First-principles data

| formula | case | theory | shortest Co(adsorbate)–Co(surface) bond length [angstrom] | d(Co_ads–Al_surf), shortest [angstrom] | d(C_ads–Co_surf), shortest [angstrom] | d(N_ads–Al_surf), shortest [angstrom] | d(N_ads–Co_surf), shortest [angstrom] | d(O_ads–Al_surf), shortest [angstrom] |
|---|---|---|---|---|---|---|---|---|
| Co(CO)3(NO)* on Al/Co-terminated CoAl(110) precovered with 4.4 H*/nm² | periodic surface cell of 0.91 square nanometres | rev-vdW-DF2 | 2.45 | 2.73 | 1.81 | 1.84 | 1.87 | 1.82 |